Simulation summary

Formula  Space group  Method  Result
Ni3Au4  I4/mmm  EAM (force field)  VRH shear modulus G 31.61 GPa; aggregate Young's modulus Y (VRH) 88.49 GPa; second-order elastic constant C11 190.3 GPa; second-order elastic constant C12 117.6 GPa; second-order elastic constant C13 141.3 GPa; second-order elastic constant C33 149.6 GPa
La6Co2Pd  P-31m  DFT (r2SCAN)  bulk modulus 21 GPa